DFT results

As1 La1 O4 (I4_1/amd); DFT (r2SCAN); electrons per atom (filled shells, La 5d) 1.1; band centre from the valence band top (filled shells, La 5d) -2.48 eV; electrons per atom (filled shells, La 4f) 0.2; band centre from the valence band top (filled shells, La 4f) -1.49 eV; electrons per atom (filled shells, As 4s) 0.5; band centre from the valence band top (filled shells, As 4s) -7.55 eV
F4 H2 K2 Si1 (C2/m); DFT (r2SCAN); electrons per atom (filled shells, K 3p) 6.0; band centre from the valence band top (filled shells, K 3p) -11.24 eV; electrons per atom (filled shells, Si 3p) 1.3; band centre from the valence band top (filled shells, Si 3p) -3.78 eV; electrons per atom (filled shells, H 1s) 1.2; band centre from the valence band top (filled shells, H 1s) -1.16 eV
As1 Hf1 Rh5 (P4/mmm); DFT (r2SCAN); electrons per atom (filled shells, As 4p) 3.4; band centre from the Fermi level (filled shells, As 4p) -4.93 eV
La2 Ni1 Pt1 Si4 (Amm2); DFT (r2SCAN); electrons per atom (filled shells, Pt 5d) 8.9; band centre from the Fermi level (filled shells, Pt 5d) -4.36 eV; electrons per atom (filled shells, Si 3p) 2.8; band centre from the Fermi level (filled shells, Si 3p) -3.70 eV
Ca3 Ga4 Rh2 (C2/m); DFT (r2SCAN); electrons per atom (filled shells, Rh 4d) 8.5; band centre from the Fermi level (filled shells, Rh 4d) -2.33 eV; electrons per atom (filled shells, Ga 4s) 1.3; band centre from the Fermi level (filled shells, Ga 4s) -6.27 eV; electrons per atom (filled shells, Ga 4p) 2.5; band centre from the Fermi level (filled shells, Ga 4p) -2.16 eV
F4 Fe1 Sn1 (C2/c); r²SCAN+U; electrons per atom (filled shells, F 2p) 5.7; band centre from the valence band top (filled shells, F 2p) -5.54 eV
CaIrGa3Al (Pmma); DFT (r2SCAN); electrons per atom (filled shells, Ir 5d) 8.1; band centre from the Fermi level (filled shells, Ir 5d) -3.34 eV; electrons per atom (filled shells, Ga 4s) 1.1; band centre from the Fermi level (filled shells, Ga 4s) -6.54 eV; electrons per atom (filled shells, Ga 4p) 2.3; band centre from the Fermi level (filled shells, Ga 4p) -3.31 eV
KCaLaCl6 (P-31c); r²SCAN+rVV10; electrons per atom (filled shells, K 3p) 6.0; band centre from the valence band top (filled shells, K 3p) -10.75 eV; electrons per atom (filled shells, La 5d) 1.5; electrons per atom (filled shells, La 4f) 0.2; band centre from the valence band top (filled shells, La 4f) -0.54 eV; electrons per atom (filled shells, Cl 3p) 5.6